Simulation summary

Crystal & System & Method & Remark & Result \\
\hline
pristine (100) surface of TiN & reaction MoO2Cl2 → MoO2Cl* + Cl* at a full inhibitor layer of 1-octanethiol (bound by OctSH → C8H17S* + ½ H2; 5.6 per nm²), 1.78 nm² cell, gas at 10 Pa & transition-state theory on r2SCAN+rVV10 & not checked against measurements; from a constrained structure, not a true saddle; its electronic state is in doubt; the top is only an upper limit; the top may be a constrained point on the way into the layer; with estimated vibrations & log10 of the pre-exponential factor for the reaction from the adsorbed state in s⁻¹ at 400 °C 12.2 \\
amorphous SiO2 with 4.1 OH per nm² & reaction CoCp(CO)2 → Co(C5H5)(CO)* + CO (CoCp(CO)2 = dicarbonyl(cyclopentadienyl)cobalt) at a full inhibitor layer of acetic acid (bound by AcOH + OH* → C2H3O2* + H2O; 3.4 per nm²), less one molecule per cell,, 1.45 nm² cell & rev-vdW-DF2//r2SCAN+rVV10 & not checked against measurements; one patch of a glass that a learned potential made; the slab has a lower form & energy of the adsorbed products relative to the separated reactants 1.51 eV; ΔE$_r$ for non-interacting reactants going to non-interacting products 1.69 eV \\
pristine Ru(0001) & reaction C6H17N2Si* → CH2* + C5H15N2Si* at a full inhibitor layer of bis(dimethylamino)dimethylsilane (bound by SiMe2(NMe2)2 → SiC6H17N2* + ½ H2; 1.9 per nm²), 1.57 nm² cell & transition-state theory on r2SCAN+rVV10 & this method missed its lab check on layers' densities and losses; with estimated vibrations & activation energy of the forward reaction from the local Arrhenius slope at 250 °C 0.17 eV; log10 of the forward pre-exponential factor (in s⁻¹) at 250 °C 12.8; log10(k$_f$/s⁻¹) at 250 °C 11.1; log10 of the site-normalised forward rate (s⁻¹) at 250 °C, reverse step neglected 11.1 \\
amorphous HfO$_2$ with 6.7 OH/nm² & reaction O-H* + Hf(NMe2)4 → O-Hf(NMe2)3* + HNMe2 (Hf(NMe2)4 = tetrakis(dimethylamido)hafnium) at a full inhibitor layer of imidazole (bound by imidazole + OH* → C3H3N2* + H2O; 3.3 per nm²), 1.19 nm² cell, gas at 10 Pa & transition-state theory on optB88-vdW//r2SCAN+rVV10 & not checked against measurements; one patch of a glass that a learned potential made; with estimated vibrations & log10 k$_r$ (reverse reaction, k$_r$ in s⁻¹) at 250 °C 12.6; log10 of the reaction probability per surface collision at 250 °C 0.0 \\
pristine Cu(111) & triethylaluminium adsorbed on a full inhibitor layer of aniline (bound by aniline → C6H6N* + ½ H2; 5.4 per nm²), 1.48 nm² cell, gas at 10 Pa & transition-state theory on rev-vdW-DF2//r2SCAN+rVV10 & not checked against measurements; with estimated vibrations & log10 θ$_{mol}$,eq (fractional, non-reactive) at 250 °C -9.5 \\
pristine W(110) & reaction [C11H26NSi]* + HfCp(NMe2)3 → NMe2* + [C11H26NSi]Hf(C5H5)(NMe2)2* (HfCp(NMe2)3 = (cyclopentadienyl)tris(dimethylamido)hafnium) at a full inhibitor layer of (dimethylamino)dimethyl(octyl)silane (bound by SiMe2(nOct)(NMe2) → SiC11H26N* + CH3*; 1.3 per nm²), 1.48 nm² cell, gas at 10 Pa & transition-state theory on optB88-vdW//r2SCAN+rVV10 & not checked against measurements; from a constrained structure, not a true saddle; the final products' energy is unknown; with estimated vibrations & log10 of the net rate per site in s⁻¹ at 150 °C, ignoring competing reactions -48.8; log10 of the net rate per site in s⁻¹ at 250 °C, ignoring competing reactions -40.9; log10 of the net rate per site in s⁻¹ at 350 °C, ignoring competing reactions -35.4 \\